Calculated properties

V₂TaMoS₈ in P6̄m2 | HSE06+D3(BJ) | density of states within about 0.4 eV of the Fermi level 0.113 states/eV per atom | spin polarisation near the Fermi level -17.75 % | largest spin moment on one atom 1.044 μB